| Compound | Space group | Method | Result |
|---|---|---|---|
| monoclinic ordered Zr$_{0.5}$Ti$_{0.5}$IrSb | #6 | r²SCAN | hole mass 2° off the a-axis 0.74 m0; m* of holes at 2° from the normal to (001) 0.79 m0; effective mass of holes in the b direction 0.80 m0 |
| InGaBi2 | I-42d | r²SCAN+rVV10 | Ga–Bi nearest-neighbor distance 2.74 Å; In–Bi nearest-neighbor distance 2.90 Å |
| orthorhombic SrSn$_{4}$Se$_{5}$ | #71 | HSE | calculated minimum direct energy gap 0.52 eV; calculated energy gap including spin-orbit interaction 0.38 eV; calculated E$_{g}$^dir (with SOC) 0.40 eV |
| trigonal NaAgRuF$_{6}$ | #163 | r²SCAN | electric field gradient V$_{zz}$ at Ru 24.6 ×10²¹ V/m²; (V$_{xx}$ − V$_{yy}$)/V$_{zz}$ at the Ru site 0.11; abs(C$_{Q}$) for Ru 273 MHz; highest pure quadrupole resonance frequency of ruthenium 81.8 MHz; electric field gradient V$_{zz}$ at F 13.9 ×10²¹ V/m²; (V$_{xx}$ − V$_{yy}$)/V$_{zz}$ at the F site 0.25 |